Calculated properties

A (110)-cut slab of VRu (thickness ≈ 8 Å, Cu substituted for the outermost Ru) was studied in r²SCAN, where its net magnetic moment μ equals 0.72 Bohr magnetons per atom.